First-principles data

Crystal	Case	Method	Remark	Mean internuclear distance r of the bonds taking part in the stretch [Å]
amorphous SiO2 with 4.1 OH per nm²	band of the O-H stretch of hydrogen-bonded OH bonded to Si (the highest in wavenumber of 3 such; one mode per cell) at the reacting site before the step O-H* + HfCl4 → O-HfCl3* + HCl, 1.5 nm² cell	rev-vdW-DF2	one small patch, and a learned potential made the glass	0.980